First-principles data

| formula | symmetry | case | theory | remark | result |
|---|---|---|---|---|---|
| Si(100)-(2×1), with one H on each dimer atom | - | etch step (*O)2(*SiH)SiF + HF(g) + H2O(g) → (*O)2SiF2 + *SiH2 + H2O(g) (HF breaking the Si-Si dimer bond, with H2O as the proton's relay; O inserted in two of its back bonds), 1.18 nm² cell | ωB97M-V//r2SCAN+rVV10 | r2SCAN+rVV10 missed its lab check on barriers | Ea from the adsorbed state 1.37 eV; transition-state energy relative to the separated reactants 0.57 eV; ETS − E_products(ads) 2.84 eV |
| interstitial Ru in amorphous SiBCN containing 8% H | - | defect charge -1, energetically preferred site of each cell, arithmetic mean over cells | r2SCAN | this method missed its lab check; the glass is a bond-switching model; the guest binds to a flaw of the glass in some cells | nearest-neighbour distance from Ru 2.05 angstrom |
| isolated neutral Mn–La atom pair | - | collision: head-on, energy: CM frame, electronic state: lowest found | scalar-relativistic r2SCAN | not checked against measurements; r2SCAN's free La atom has a configuration that isn't the lowest in CCSD(T) | apsis of the collision at 1 eV 1.719 angstrom; apsis of the collision at 3 eV 1.640 angstrom; apsis of the collision at 10 eV 1.485 angstrom; apsis of the collision at 30 eV 1.295 angstrom; apsis of the collision at 100 eV 1.060 angstrom |
| alpha-alumina | R-3c | iridium-for-aluminum substitution (Ir_Al), charge 0, atom: Al with 6 O at 1.84 to 2.02 Å, 2.6 Å from the defect | r2SCAN | - | ground-state Bader charge of Al 2.51 e; Δq_Bader(Al) relative to the pristine bulk 0.00 e |
| a-SiO2 with an OH site density of 4.1 sites/nm² | - | reaction O-H* + Ru(EtCp)(dmpd) → O-Ru(EtCp)* + Hdmpd (Ru(EtCp)(dmpd) = (2,4-dimethylpentadienyl)(ethylcyclopentadienyl)ruthenium) at a full inhibitor layer of bis(dimethylamino)dimethylsilane (bound by SiMe2(NMe2)2 + H* → SiC4H12N* + C2H7N; 2.1 per nm²), at a gas pressure of 10 Pa, in a 1.45 nm² simulation cell | transition-state theory on optB88-vdW//r2SCAN+rVV10 | not checked against measurements; one patch of a glass that a learned potential made; the slab has a lower form; with estimated vibrations | lg(r_net / s⁻¹) per site, competing pathways excluded, T = 150 °C -12.5; lg(r_net / s⁻¹) per site, competing pathways excluded, T = 250 °C -9.1; lg(r_net / s⁻¹) per site, competing pathways excluded, T = 350 °C -6.8 |
| clean Si-Co-Si trilayer-terminated CoSi2(111) | - | C atom (bonded to H and 2 C; one of 5 alike) of intact adsorbed MgCp2, surface coverage 0.91 nm⁻² | RPBE ΔSCF on r2SCAN+rVV10 geometries | its lab check passed, but had no case like this; partly dissociated, with a bond stretched by over 18% | Fermi-referenced C 1s XPS binding energy calibrated to a single measured peak 284.07 eV |
| Si₂Ge-back-bonded Ge dangling bond near the interface of SiO2 with strain-free Si0.75Ge0.25(001) | - | 1.4 Å into the Si0.75Ge0.25 from interface 1, total charge 0, reaction: Ge• + H2 → Ge-H + H | RPBE + transition-state theory with a kT/h prefactor | one path at one site in one model; the released atom ends up bonded, not free; the same calculation in HSE06 missed its lab check | log10 of the ZPE-corrected reverse rate constant in s⁻¹ at 125 °C 3.3; log10 of the ZPE-corrected reverse rate constant in s⁻¹ at 400 °C 7.5 |
| IGZO | P2/m | hydrogen at an interstitial site (H_i), host with row-type Ga–Zn order, defect in charge state q = +1 | r2SCAN | such values missed their lab check | initial-state O 1s BE shift vs. pristine bulk (one atom, 1.0 Å from defect center) 1.72 eV; initial-state O 1s core-level binding-energy shift relative to the perfect crystal, averaged over 2 atoms 2.1 Å from the defect center 0.33 eV; initial-state O 1s BE shift vs. pristine bulk (one atom, 2.2 Å from defect center) 0.26 eV; initial-state O 1s core-level binding-energy shift relative to the perfect crystal, averaged over 2 atoms 3.5 Å from the defect center 0.35 eV; initial-state chemical shift of the oxygen 1s binding energy with respect to the defect-free host, averaged over 4 atoms 3.6 Å from the defect centre (3rd of 3 environments at that distance in descending order of value) 0.39 eV; initial-state chemical shift of the oxygen 1s binding energy with respect to the defect-free host, averaged over 2 atoms 3.6 Å from the defect centre (2nd of 3 environments at that distance in descending order of value) 0.65 eV |
| the gas-phase reaction SnH3(SMe) → SnH2 + MeSH | - | - | transition-state theory on ωB97M-V//PBE0-D3(BJ) | not checked against measurements | log10 of the high-pressure-limit rate constant in s⁻¹ at 200 °C -7.2; log10 of the high-pressure-limit rate constant in s⁻¹ at 300 °C -3.6; log10 of the high-pressure-limit rate constant in s⁻¹ at 400 °C -1.0 |
| aluminum nitride | - | tungsten-for-aluminum substitution (W_Al) | r2SCAN | the spin is unsure | number of unpaired electrons in the +3 charge state 0.0; number of unpaired electrons in the +2 charge state 1; number of unpaired electrons in the +1 charge state 2; number of unpaired electrons in the -1 charge state 0.0; number of unpaired electrons in the -2 charge state 5; W local moment for q = +2 (PAW sphere) 0.77 μ_B |
| unsupported (001) nanosheet comprising 2 cationic layers of t-HfO2 (P42/nmc) | - | indexed to lattice parameters 3.6, 3.6 and 5.2 Å, clean slab with relaxed in-plane lattice vectors, no symmetry breaking allowed, areas of the bulk-truncated slab | r2SCAN+rVV10 | this method missed its lab check; keeps its phase only while its symmetry is held | interlayer relaxation between cation layers 1 and 2 relative to the bulk (numbered from the surface, averaged over both faces) -7.4 % |
| isolated neutral O–Kr atom pair | - | ΔE = E_pair − ΣE_atom, lowest electronic state identified | scalar-relativistic CCSD(T) | not checked against measurements | potential energy of interaction with the atoms 1 Å apart 42.91 eV; potential energy of interaction with the atoms 1.1 Å apart 24.75 eV; potential energy of interaction with the atoms 1.2 Å apart 14.26 eV; potential energy of interaction with the atoms 1.3 Å apart 8.250 eV; potential energy of interaction with the atoms 1.4 Å apart 4.857 eV; potential energy of interaction with the atoms 1.5 Å apart 2.985 eV |
| o-ZrO2 (Pca2₁, polar) | - | (111) film, -1% biaxial strain, single domain, axis 1 = long axis, axis 3 ∥ P (fluorite reference) | r2SCAN+rVV10 | - | e33^clamped-ion 0.66 C/m²; relaxed-ion minus clamped-ion piezoelectric constant e33 -2.54 C/m²; unrelaxed-ion elastic constant C33 432 GPa |
| dissociation of Mo(HI)(NH)* into Mo(NH)* and HI* on Mo/N-terminated β-Mo2N(001) | - | - | harmonic transition-state theory on rev-vdW-DF2 | this method missed its lab check on barriers; the program warned about an electronic state | log10 of the site-normalized backward rate constant in s⁻¹ at unit coverages, 300 °C 10.3 |
| wurtzite AlN co-doped with Zn (8.33% of cation sites) and Zr (8.33% of cation sites) | - | σ = 0, single SQS configuration, Al40Zn4Zr4N48 | r2SCAN | the same calculation in r2SCAN+rVV10 missed its lab check | ion-clamped dielectric constant perpendicular to c 4.68; ε∞,∥ 4.95 |
| a Si dangling bond (backed by three O) with P in place of the Si near the interface of SiO2 on Si(001) | - | 3.1 Å into the amorphous SiO2 from interface 1 | HISS | one site in one model; not checked against measurements | passivation reaction energy (negative if exothermic) exchanging atoms with black P and Si (Fermi level at mid-gap of Si) 0.77 eV |